DFT results

DFT (r2SCAN) run on silver(I) dichromate (space group P-1), molybdenum atom occupying a chromium lattice site (site 1 of 2), 1 in 8 (remark: doubtful: the cells may differ in a second way, such as a distortion that only some of them made, so their differences needn't come from the stated change) finished: energy of substitution = -0.44 eV